According to PBEsol, Mg4PtPd2Ag (R-3m) has an average volume per atom of 16.0 Å^3/atom.